Relaxed structures from a DFT study of Mg on B's site next to Si on B's site in BN (F-43m)

They can include metastable forms and reference structures, such as a clean host or a free molecule. Learned potentials proposed many of the starting structures, and made any amorphous part.

A periodic cell (B126MgN128Si), relaxed in DD-r2SCAN (22.4% exact exchange):
256
Lattice="-7.1836 7.1836 7.1836 7.1836 -7.1836 7.1836 7.1836 7.1836 -7.1836" pbc="T T T"
B 7.229 5.422 -5.421
B 5.396 7.179 -5.38
N 8.254 4.653 -4.653
N 6.291 6.287 -4.484
N 4.493 8.083 -4.482
Mg 7.161 3.653 -3.653
B 5.354 5.419 -3.554
B 7.183 7.182 -3.591
B 3.591 10.774 -3.589
N 4.474 2.698 -2.697
N 4.449 6.325 -2.685
N 8.077 6.288 -2.697
N 8.294 2.629 -2.629
N 6.13 4.635 -2.536
B 3.582 1.802 -1.801
Si 7.194 1.778 -1.778
B 10.799 1.786 -1.786
B 9.047 3.603 -1.773
B 5.314 3.668 -1.766
B 3.565 5.409 -1.784
B 7.143 5.422 -1.766
B 5.375 7.2 -1.784
B 3.586 8.985 -1.793
B 1.793 10.775 -1.794
N 4.487 0.9 -0.9
N 11.686 0.89 -0.89
N 2.688 2.698 -0.896
N 9.919 2.691 -0.862
N 4.431 4.512 -0.855
N 8.08 4.491 -0.892
N 2.677 6.298 -0.89
N 6.276 6.325 -0.858
N 4.482 8.093 -0.89
N 2.693 9.88 -0.899
N 0.9 11.675 -0.9
N 8.151 0.805 -0.805
N 6.215 2.764 -0.828
B 3.589 0.002 -0.001
B 7.189 -0.046 0.047
B 10.793 -0.01 0.011
B 1.794 1.801 -0.004
B 5.351 1.799 0.036
B 9.027 1.792 0.047
B 0 3.589 -0.001
B 3.564 3.603 0.018
B 7.185 3.631 0.036
B 1.787 5.39 0.004
B 5.371 5.41 0.019
B 3.583 7.193 0.006
B 1.79 8.985 0.003
B 0 10.775 0.002
N 0.906 -0.857 0.857
N 4.501 -0.891 0.891
N 8.083 -0.921 0.922
N 11.68 -0.904 0.905
N -0.895 0.899 0.899
N 2.699 0.909 0.892
N 6.287 0.897 0.904
N 9.898 0.891 0.921
N 0.897 2.694 0.899
N 4.474 2.699 0.916
N 8.085 2.693 0.905
N 2.678 4.492 0.912
N 6.281 4.507 0.916
N 9.878 4.487 0.902
N 0.894 6.282 0.897
N 4.48 6.296 0.911
N 8.078 6.287 0.902
N 2.691 8.086 0.901
N 0.894 9.881 0.896
N -0.893 11.668 0.897
B 3.607 -1.785 1.785
B 7.184 -1.809 1.809
B 10.779 -1.801 1.802
B 1.806 0.016 1.786
B 5.389 0.001 1.802
B 8.985 -0.008 1.811
B 0.002 1.794 1.797
B 3.586 1.801 1.805
B 7.186 1.797 1.806
B 10.791 1.794 1.811
B -1.79 3.588 1.8
B 1.789 3.591 1.801
B 5.384 3.597 1.807
B 8.984 3.595 1.804
B -0.001 5.378 1.787
B 3.586 5.389 1.802
B 7.182 5.397 1.806
B 1.795 7.182 1.793
B 5.388 7.19 1.803
B -0.04 8.95 1.762
B 3.601 8.984 1.79
B 1.833 10.817 1.759
N -1.054 9.72 2.549
N 4.497 -2.69 2.69
N 8.08 -2.699 2.699
N 11.667 -2.698 2.698
N 2.737 -0.854 2.686
N 6.287 -0.899 2.696
N 9.875 -0.899 2.7
N 0.9 0.9 2.692
N 4.5 0.91 2.695
N 8.081 0.898 2.696
N -0.895 2.693 2.697
N 2.69 2.694 2.699
N 6.288 2.697 2.696
N 9.879 2.694 2.698
N -2.695 4.486 2.694
N 0.895 4.487 2.696
N 4.488 4.49 2.698
N 8.079 4.488 2.697
N -0.903 6.268 2.677
N 2.695 6.282 2.697
N 6.286 6.289 2.699
N 0.896 8.076 2.693
N 4.495 8.081 2.696
N 2.718 9.881 2.679
B -1.87 8.95 3.516
B 3.603 -3.588 3.588
B 7.183 -3.594 3.594
B 10.766 -3.588 3.588
B 1.833 -1.758 3.551
B 5.389 -1.795 3.592
B 8.976 -1.796 3.596
B 3.607 0.016 3.588
B 7.183 0 3.595
B 10.762 0.015 3.601
B -1.794 1.795 3.597
B 1.793 1.794 3.593
B 5.391 1.8 3.594
B 8.976 1.801 3.597
B 0 3.588 3.592
B 3.591 3.589 3.594
B 7.184 3.592 3.596
B -1.8 5.377 3.587
B 1.801 5.38 3.589
B 5.394 5.384 3.596
B 8.973 5.382 3.593
B 0.001 7.148 3.553
B 3.613 7.167 3.594
B 1.863 8.957 3.581
N -0.969 8.012 4.42
N 4.496 -4.492 4.493
N 8.08 -4.488 4.488
N 2.718 -2.679 4.487
N 6.286 -2.697 4.489
N 9.869 -2.689 4.493
N 4.497 -0.893 4.488
N 8.078 -0.897 4.49
N -0.901 0.901 4.494
N 2.693 0.899 4.488
N 6.287 0.899 4.489
N 9.865 0.91 4.492
N -2.694 2.695 4.491
N 0.895 2.693 4.488
N 4.49 2.693 4.489
N 8.078 2.695 4.491
N -0.896 4.488 4.487
N 2.695 4.486 4.49
N 6.288 4.487 4.491
N 9.873 4.485 4.49
N -2.71 6.268 4.485
N 0.902 6.279 4.491
N 4.503 6.274 4.491
N 8.08 6.285 4.49
N 2.735 8.046 4.493
B 7.185 -5.384 5.384
B 5.391 -3.593 5.389
B 8.975 -3.589 5.387
B 3.601 -1.79 5.384
B 7.181 -1.8 5.384
B 1.79 -0.003 5.383
B 5.388 -0.003 5.383
B 8.97 0.008 5.391
B -0.003 1.795 5.388
B 3.586 1.793 5.382
B 7.181 1.796 5.389
B -1.792 3.59 5.384
B 1.792 3.587 5.383
B 5.39 3.587 5.389
B -3.597 5.379 5.383
B 0.002 5.378 5.387
B 3.607 5.372 5.389
B 7.185 5.386 5.39
B -1.833 7.148 5.385
B 1.843 7.137 5.392
B 5.396 7.177 5.39
N 8.082 -6.275 6.275
N 6.287 -4.491 6.286
N 4.495 -2.696 6.287
N 8.079 -2.694 6.286
N 2.691 -0.901 6.282
N 6.285 -0.909 6.275
N 0.893 0.899 6.285
N 4.482 0.891 6.275
N 8.076 0.899 6.285
N -0.897 2.695 6.285
N 2.682 2.692 6.274
N 6.283 2.69 6.283
N -2.683 4.489 6.274
N 0.898 4.488 6.286
N 4.493 4.482 6.284
N -4.485 6.292 6.275
N -0.896 6.28 6.287
N 2.715 6.263 6.293
N 6.289 6.285 6.285
B 7.19 -7.169 7.169
B 5.396 -5.39 7.191
B 3.613 -3.593 7.201
B 1.795 -1.793 7.185
B 5.388 -1.802 7.177
B -0.007 0.016 7.198
B 3.583 -0.006 7.175
B 7.176 -0.014 7.168
B -1.796 1.801 7.187
B 1.787 1.793 7.176
B 5.375 1.785 7.167
B -3.576 3.596 7.168
B -0.001 3.589 7.184
B 3.578 3.583 7.169
B -5.378 5.398 7.168
B -1.795 5.382 7.183
B 1.801 5.372 7.192
B 5.396 5.38 7.189
N 6.276 0.858 8.043
N 4.449 2.685 8.043
N -4.446 4.498 8.038
N 4.503 -4.491 8.094
N 6.287 -2.699 8.079
N 4.48 -0.911 8.072
N -0.899 0.909 8.093
N 2.677 0.89 8.07
N -2.686 2.696 8.077
N 0.895 2.694 8.081
N -0.897 4.488 8.083
N 2.692 4.484 8.082
B 5.354 3.554 8.948
B 3.586 -1.802 8.978
B 1.787 -0.004 8.977
B 5.371 -0.018 8.957
B -0.002 1.8 8.984
B 3.565 1.784 8.958
B -1.794 3.592 8.979
B 1.793 3.588 8.98
N 2.678 -0.911 9.876
N 0.895 0.898 9.878
N 4.431 0.855 9.855
N -0.898 2.695 9.88
N 2.686 2.691 9.873
B 0 0.001 10.778
B 3.564 -0.018 10.765
B -1.793 1.795 10.777
B 1.791 1.796 10.773
N -0.896 0.898 11.675
N 2.688 0.897 11.67
B 1.794 0.004 12.567

A periodic cell (B126MgN128Si, charge +1, net moment 1 μB), relaxed in r2SCAN:
256
Lattice="-7.2192 7.2192 7.2192 7.2192 -7.2192 7.2192 7.2192 7.2192 -7.2192" pbc="T T T"
N 6.312 8.121 -6.313
N 6.313 6.323 -4.514
N 4.508 8.125 -4.509
B 5.412 5.416 -3.611
B 9.06 5.375 -3.577
B 7.176 7.233 -3.568
B 5.391 9.034 -3.6
N 4.516 2.728 -2.728
N 8.125 2.706 -2.707
N 6.32 4.518 -2.711
N 9.933 4.474 -2.667
N 4.509 6.32 -2.706
N 2.706 8.121 -2.706
N 6.275 8.138 -2.666
N 4.5 9.932 -2.701
B 3.611 1.852 -1.851
B 7.232 1.81 -1.811
B 10.828 1.798 -1.798
B 5.421 3.625 -1.812
B 9.029 3.596 -1.789
B 3.607 5.421 -1.808
B 7.22 5.416 -1.804
B 1.805 7.219 -1.802
B 5.395 7.215 -1.786
B 3.602 9.021 -1.8
N 8.122 0.903 -0.901
N 11.728 0.9 -0.901
N 2.707 2.748 -0.936
N 6.337 2.728 -0.907
N 9.926 2.697 -0.891
N 0.901 4.518 -0.902
N 4.516 4.523 -0.908
N 8.126 4.517 -0.9
N 2.706 6.318 -0.901
N 6.315 6.32 -0.9
N 0.902 8.12 -0.901
N 4.502 8.123 -0.893
N 2.703 9.922 -0.903
Si 3.623 0.013 -0.014
B 7.229 0.003 0.002
B 10.828 0.001 0.001
B 9.026 1.803 0.006
B 12.63 1.804 -0.002
B 1.794 1.871 -0.028
B 5.46 1.852 -0.003
B 3.617 3.633 -0.008
B 7.231 3.624 0.001
B 10.827 3.607 0.003
B 1.803 5.419 0
B 5.417 5.421 0.002
B 0.002 7.219 0.005
B 3.603 7.218 0.006
B 1.8 9.019 0.001
B 5.409 9.021 0.007
B 3.604 10.818 0.005
B 1.734 12.563 -0.029
N 0.749 13.385 0.749
N 8.122 -0.9 0.905
N 6.323 0.906 0.903
N 9.926 0.901 0.905
N 2.759 1.114 0.85
N 0.883 2.733 0.906
N 4.545 2.748 0.902
N 8.123 2.71 0.904
N 11.728 2.709 0.904
N 2.706 4.517 0.902
N 6.326 4.525 0.903
N 0.903 6.318 0.905
N 4.51 6.318 0.903
N 2.705 8.121 0.904
N 6.315 8.121 0.903
N 0.897 9.92 0.901
N 4.511 9.922 0.906
N 2.702 11.719 0.907
N 4.579 -0.972 0.975
B 7.23 -1.807 1.811
B 10.828 -1.801 1.803
B 5.452 0.002 1.844
B 9.027 0.002 1.807
B 12.628 0.001 1.805
B -0.044 1.849 1.811
B 7.227 1.811 1.809
B 10.826 1.805 1.804
B 3.637 1.871 1.815
B 1.799 3.627 1.81
B 5.431 3.631 1.805
B 9.024 3.611 1.803
B -0.003 5.42 1.804
B 3.608 5.419 1.806
B 7.221 5.421 1.803
B 1.805 7.219 1.804
B 5.41 7.219 1.804
B -0.002 9.021 1.803
B 3.607 9.019 1.808
B 1.8 10.817 1.809
B -0.033 12.594 1.768
B 3.637 -1.875 1.875
Mg 1.726 -0.016 1.883
N 8.124 -2.707 2.708
N 11.728 -2.702 2.702
N 6.333 -0.906 2.725
N 9.926 -0.898 2.706
N 4.517 0.901 2.71
N 8.123 0.901 2.707
N -0.945 2.748 2.723
N 2.703 2.733 2.725
N 6.319 2.709 2.706
N 9.925 2.705 2.703
N 0.896 4.52 2.713
N 4.511 4.518 2.707
N 8.12 4.512 2.704
N -0.904 6.319 2.705
N 2.704 6.318 2.706
N 6.312 6.319 2.703
N 0.906 8.121 2.703
N 4.51 8.12 2.707
N -0.904 9.925 2.703
N 2.708 9.92 2.712
N 0.905 11.726 2.704
N 2.86 -1.053 2.86
N 0.708 1.105 2.901
B 10.827 -3.595 3.597
B 5.433 -1.82 3.631
B 9.025 -1.798 3.607
B 3.645 -0.039 3.644
B 7.229 0 3.62
B 10.826 0.001 3.611
B 5.418 1.806 3.615
B 9.023 1.8 3.606
B -0.011 3.632 3.62
B 3.611 3.624 3.62
B 7.217 3.606 3.605
B 10.821 3.605 3.599
B -1.807 5.418 3.602
B 1.805 5.42 3.612
B 5.407 5.417 3.605
B 9.017 5.412 3.598
B 0.011 7.221 3.598
B 3.604 7.219 3.607
B 7.208 7.219 3.599
B -1.8 9.029 3.596
B 1.806 9.021 3.611
B 5.416 9.017 3.612
B 0.002 10.829 3.606
B 3.619 10.802 3.63
B 1.798 1.849 3.653
N 8.122 -4.51 4.509
N 6.327 -2.714 4.522
N 9.925 -2.694 4.502
N 0.904 -0.896 4.515
N 8.125 -0.9 4.516
N 2.703 0.902 4.516
N 6.319 0.9 4.515
N 4.508 2.706 4.512
N 8.119 2.695 4.501
N -0.91 4.523 4.519
N 2.705 4.52 4.519
N 6.306 4.505 4.501
N 9.921 4.497 4.495
N -2.708 6.318 4.507
N 0.903 6.319 4.513
N 4.5 6.318 4.503
N 8.103 6.313 4.495
N -0.882 8.124 4.491
N 2.705 8.12 4.514
N 6.313 8.12 4.509
N 4.517 9.912 4.524
N 4.55 -0.91 4.552
N 0.885 2.748 4.554
B 5.416 -3.615 5.421
B 9.023 -3.588 5.397
B 3.619 -1.816 5.432
B 7.223 -1.802 5.421
B 1.804 0.001 5.419
B 5.429 -0.004 5.432
B -0.01 1.814 5.437
B 3.611 1.804 5.417
B 7.216 1.798 5.412
B -1.807 3.608 5.416
B 1.811 3.628 5.434
B 5.407 3.604 5.412
B 9.013 3.584 5.397
B -3.613 5.378 5.377
B 0.007 5.418 5.416
B 3.606 5.419 5.414
B 7.197 5.399 5.395
B -1.76 7.225 5.369
B 1.807 7.221 5.416
B 5.396 7.215 5.399
N -4.585 6.247 6.249
N -2.618 8.192 6.227
N 6.316 -4.513 6.32
N 4.516 -2.713 6.327
N 2.708 -0.902 6.319
N 6.325 -0.901 6.328
N 0.899 0.906 6.32
N 4.51 0.9 6.319
N -0.909 2.713 6.328
N 2.705 2.708 6.319
N 6.304 2.693 6.311
N -2.71 4.509 6.319
N 0.902 4.521 6.326
N 4.501 4.507 6.312
N 8.097 4.459 6.279
N -0.898 6.318 6.317
N 2.706 6.319 6.319
N 6.276 6.309 6.278
B 7.208 -3.595 7.217
B 1.806 -1.801 7.219
B 5.414 -1.801 7.222
B -0.002 0.001 7.222
B 3.607 0.001 7.219
B 1.805 1.805 7.222
B 5.406 1.798 7.219
B 0.01 3.605 7.226
B 3.605 3.607 7.22
B 7.198 3.583 7.209
B -1.769 5.378 7.222
B 1.809 5.42 7.225
B 5.396 5.404 7.209
B 7.184 7.18 7.183
N 2.706 -2.705 8.122
N 6.309 -2.699 8.123
N 0.903 -0.898 8.121
N 4.509 -0.9 8.122
N 2.704 0.901 8.121
N 6.314 0.901 8.123
N 0.906 2.705 8.122
N 4.499 2.697 8.121
N -0.887 4.497 8.126
N 2.706 4.514 8.122
N 6.276 4.474 8.114
N 4.509 6.317 8.12
B 5.394 -3.591 9.017
B 3.603 -1.799 9.019
B 1.802 0.002 9.021
B 5.412 0.002 9.021
B 0.003 1.8 9.024
B 3.603 1.803 9.021
B -1.789 3.584 9.034
B 1.806 3.611 9.024
B 5.397 3.596 9.018
N 4.502 -2.699 9.926
N 2.703 -0.9 9.925
N 0.902 0.901 9.924
N 4.51 0.903 9.925
N -0.892 2.695 9.929
N 2.705 2.71 9.924
N -2.67 4.459 9.95
B 3.607 0.003 10.819
B 1.799 1.811 10.82
B 0.004 3.606 10.83
N 2.706 0.906 11.725
B 1.764 0.002 12.595
B -0.006 1.806 12.629
N 0.899 0.901 13.53

A periodic cell (B126MgN128Si), relaxed in r2SCAN:
256
Lattice="-7.2192 7.2192 7.2192 7.2192 -7.2192 7.2192 7.2192 7.2192 -7.2192" pbc="T T T"
B 7.265 5.448 -5.448
B 5.422 7.214 -5.407
N 8.295 4.676 -4.675
N 6.322 6.318 -4.506
N 4.516 8.123 -4.504
Mg 7.196 3.671 -3.671
B 5.381 5.446 -3.571
B 7.219 7.218 -3.608
B 3.609 10.827 -3.606
N 4.496 2.711 -2.711
N 8.117 6.319 -2.711
N 4.471 6.357 -2.698
N 8.336 2.642 -2.642
N 6.16 4.658 -2.548
B 3.6 1.811 -1.81
Si 7.231 1.787 -1.787
B 10.853 1.795 -1.794
B 9.091 3.62 -1.782
B 5.341 3.687 -1.775
B 3.582 5.436 -1.793
B 7.178 5.448 -1.775
B 5.401 7.237 -1.793
B 3.603 9.03 -1.801
B 1.802 10.828 -1.803
N 4.509 0.905 -0.905
N 11.744 0.894 -0.894
N 2.701 2.711 -0.901
N 9.968 2.704 -0.866
N 4.453 4.535 -0.859
N 8.119 4.513 -0.896
N 2.69 6.329 -0.895
N 6.307 6.357 -0.862
N 4.504 8.133 -0.895
N 2.706 9.929 -0.904
N 0.904 11.733 -0.905
N 8.191 0.809 -0.808
N 6.246 2.778 -0.832
B 3.607 0.002 -0.002
B 7.225 -0.047 0.047
B 10.847 -0.01 0.011
B 1.803 1.81 -0.004
B 5.377 1.808 0.036
B 9.072 1.801 0.047
B 0 3.607 -0.001
B 3.582 3.621 0.018
B 7.22 3.649 0.036
B 1.796 5.417 0.004
B 5.397 5.437 0.019
B 3.601 7.229 0.006
B 1.799 9.029 0.003
B 0 10.828 0.002
N 0.911 -0.861 0.861
N 4.523 -0.896 0.896
N 8.123 -0.926 0.926
N 11.738 -0.909 0.909
N -0.899 0.904 0.904
N 2.712 0.913 0.897
N 6.318 0.902 0.909
N 9.947 0.895 0.926
N 0.901 2.707 0.903
N 4.496 2.712 0.92
N 8.125 2.707 0.91
N 2.692 4.514 0.916
N 6.312 4.529 0.921
N 9.927 4.509 0.906
N 0.898 6.313 0.901
N 4.502 6.327 0.916
N 8.118 6.318 0.906
N 2.704 8.126 0.906
N 0.898 9.93 0.9
N -0.897 11.725 0.901
B 3.625 -1.793 1.794
B 7.22 -1.818 1.818
B 10.832 -1.81 1.811
B 1.815 0.016 1.794
B 5.415 0.001 1.811
B 9.029 -0.008 1.821
B 0.002 1.803 1.806
B 3.604 1.81 1.814
B 7.221 1.806 1.815
B 10.844 1.803 1.821
B -1.799 3.606 1.809
B 1.798 3.609 1.81
B 5.411 3.615 1.816
B 9.029 3.613 1.813
B -0.001 5.404 1.796
B 3.604 5.416 1.811
B 7.218 5.424 1.815
B 1.804 7.218 1.802
B 5.414 7.226 1.812
B -0.041 8.995 1.771
B 3.618 9.029 1.799
B 1.841 10.871 1.768
N -1.059 9.768 2.561
N 4.519 -2.703 2.703
N 8.119 -2.712 2.713
N 11.724 -2.712 2.712
N 2.751 -0.859 2.699
N 6.318 -0.903 2.71
N 9.924 -0.903 2.713
N 0.904 0.905 2.706
N 4.523 0.914 2.709
N 8.121 0.903 2.71
N -0.9 2.707 2.711
N 2.703 2.707 2.712
N 6.319 2.71 2.709
N 9.928 2.708 2.711
N -2.708 4.508 2.707
N 0.9 4.509 2.709
N 4.511 4.512 2.711
N 8.119 4.511 2.71
N -0.907 6.299 2.69
N 2.708 6.313 2.71
N 6.318 6.32 2.713
N 0.9 8.116 2.706
N 4.518 8.121 2.71
N 2.732 9.93 2.693
B -1.878 8.995 3.533
B 3.621 -3.606 3.606
B 7.218 -3.611 3.612
B 10.819 -3.606 3.606
B 1.841 -1.768 3.568
B 5.416 -1.804 3.61
B 9.021 -1.805 3.613
B 3.625 0.016 3.605
B 7.218 0 3.613
B 10.815 0.015 3.619
B -1.803 1.804 3.615
B 1.802 1.803 3.61
B 5.418 1.809 3.611
B 9.02 1.81 3.615
B 0 3.606 3.609
B 3.609 3.607 3.612
B 7.22 3.61 3.614
B -1.808 5.404 3.604
B 1.81 5.406 3.607
B 5.421 5.41 3.614
B 9.017 5.409 3.611
B 0.001 7.184 3.571
B 3.631 7.202 3.612
B 1.872 9.002 3.6
N -0.973 8.052 4.441
N 4.518 -4.515 4.515
N 8.12 -4.51 4.511
N 2.732 -2.693 4.509
N 6.317 -2.71 4.511
N 9.918 -2.702 4.515
N 4.519 -0.898 4.51
N 8.118 -0.901 4.512
N -0.906 0.906 4.516
N 2.706 0.904 4.51
N 6.318 0.903 4.512
N 9.914 0.914 4.514
N -2.707 2.708 4.513
N 0.899 2.707 4.511
N 4.512 2.706 4.511
N 8.118 2.709 4.513
N -0.9 4.51 4.509
N 2.709 4.508 4.512
N 6.32 4.509 4.513
N 9.922 4.508 4.512
N -2.723 6.299 4.508
N 0.906 6.309 4.513
N 4.525 6.304 4.514
N 2.749 8.085 4.515
B 7.221 -5.411 5.411
B 5.418 -3.611 5.416
B 9.019 -3.607 5.414
B 3.618 -1.799 5.41
B 7.217 -1.809 5.411
B 1.799 -0.003 5.409
B 5.414 -0.003 5.409
B 9.014 0.008 5.417
B -0.003 1.804 5.414
B 3.603 1.802 5.409
B 7.216 1.805 5.416
B -1.801 3.608 5.411
B 1.801 3.604 5.41
B 5.416 3.605 5.416
B -3.615 5.406 5.41
B 0.002 5.405 5.414
B 3.625 5.399 5.416
B 7.221 5.413 5.416
B -1.842 7.183 5.411
B 1.853 7.172 5.419
B 5.423 7.212 5.417
N 8.122 -6.306 6.306
N 6.319 -4.513 6.318
N 4.518 -2.709 6.318
N 8.119 -2.708 6.317
N 2.704 -0.905 6.313
N 6.316 -0.913 6.306
N 0.897 0.904 6.316
N 4.504 0.895 6.306
N 8.116 0.904 6.316
N -0.902 2.708 6.316
N 2.695 2.705 6.305
N 6.314 2.703 6.314
N -2.696 4.511 6.305
N 0.902 4.51 6.317
N 4.516 4.504 6.315
N -4.507 6.323 6.306
N -0.901 6.311 6.318
N 2.728 6.294 6.324
N 6.32 6.316 6.316
B 7.226 -7.205 7.205
B 5.423 -5.417 7.226
B 3.631 -3.612 7.237
B 1.804 -1.802 7.221
B 5.414 -1.811 7.213
B -0.008 0.016 7.234
B 3.601 -0.006 7.21
B 7.212 -0.014 7.204
B -1.805 1.81 7.223
B 1.795 1.802 7.211
B 5.401 1.793 7.202
B -3.594 3.614 7.204
B -0.001 3.606 7.22
B 3.596 3.601 7.204
B -5.404 5.425 7.204
B -1.804 5.408 7.219
B 1.81 5.399 7.227
B 5.422 5.407 7.224
N 4.525 -4.513 8.134
N 6.318 -2.712 8.119
N 4.503 -0.915 8.112
N -0.903 0.913 8.133
N 2.69 0.895 8.11
N 6.307 0.863 8.082
N -2.7 2.709 8.117
N 0.899 2.707 8.121
N 4.471 2.698 8.082
N -4.468 4.52 8.078
N -0.901 4.51 8.123
N 2.705 4.507 8.122
B 3.604 -1.811 9.023
B 1.796 -0.004 9.022
B 5.397 -0.019 9.001
B -0.003 1.809 9.028
B 3.582 1.793 9.003
B -1.803 3.609 9.024
B 1.801 3.606 9.024
B 5.381 3.571 8.993
N 2.692 -0.916 9.925
N 0.9 0.902 9.927
N 4.453 0.859 9.904
N -0.902 2.709 9.929
N 2.699 2.704 9.922
B 0 0.001 10.832
B 3.582 -0.018 10.818
B -1.802 1.804 10.831
B 1.8 1.805 10.826
N 0.901 -0.903 11.732
N -0.901 0.902 11.733
N 2.701 0.901 11.728
B 1.803 0.004 12.629
